At the r2SCAN level, Si$_5$O(PO$_4$)$_6$ [R-3] shows a thermal expansion at 300 K (a) of 6.8 ppm/K, a thermal expansion at 300 K (b) of 6.8 ppm/K and a thermal expansion at 300 K (c) of -1.7 ppm/K. At the r2SCAN level, BaLu$_2$O$_4$ [Pnma] shows a thermal expansion at 300 K (a) of 10.7 ppm/K, a thermal expansion at 300 K (b) of 8.4 ppm/K and a thermal expansion at 300 K (c) of 8.3 ppm/K.